DFT results

crystal  symmetry  functional  calculated lowest direct bandgap [eV]
Ag$_{2}$HfS$_{2}$Se  C2/m  DFT (r2SCAN)  1.355